Calculations on PtIrNb6 [Pm-3] with vdW-DF2 (remark: doubtful: it includes the strain energy of another functional's geometry) yield an energy of mixing from Nb3Pt and Nb3Ir in the Pm-3n structure of -0.148 meV/atom.